MnPtO4 (P2/m, monoclinic), temperature: 300, mass of: Pt, mass: 55.0 by Boltzmann equation in the hybrid HSE06, with Pt's mass set to 55 (remark: without scattering by spins) => mean lattice thermal conductivity at 300 K by the Boltzmann equation in HSE06, with one element's mass changed 42.24 W/(m K), lattice thermal conductivity in its best direction at 300 K by the Boltzmann equation in HSE06, with one element's mass changed 63.51 W/(m K), lattice thermal conductivity in its worst direction at 300 K by the Boltzmann equation in HSE06, with one element's mass changed 28.87 W/(m K), ratio of the best direction's lattice thermal conductivity to the worst's at 300 K by the Boltzmann equation in HSE06, with one element's mass changed 2.20, mean lattice thermal conductivity with one isotope of each element at 300 K by the Boltzmann equation in HSE06, with one element's mass changed 42.37 W/(m K), lattice thermal conductivity along a at 300 K by the Boltzmann equation in HSE06, with one element's mass changed 30.72 W/(m K)